First-principles data

We ran r2SCAN meta-GGA on a (11-20) slab of PtNi3Al6 [P3m1, #156] (t_film = 6.1 Å) and found that its work function is 4.77 eV. When CaGe2P2 [R-3m] is calculated with DFT-LDA, the volume is 19.6 Å³ per atom. We ran r2SCAN meta-GGA on the (11-20) surface of ZnGaAsS [R3m] (17.6 Å film) and found that its ionization energy is 5.47 eV. We ran GGA-PBEsol on a (10-10) surface slab of YPt2Sn (ca. 12 Å thick, outermost platinum exchanged for gold) and found that its work function is 3.79 eV.